According to rev-vdW-DF2, a two-dimensional (2D) nanosheet of GeSb2Se2Te2 (space group R3m) (2 layers thick) (remark: doubtful) has an ionisation energy of 5.76 eV.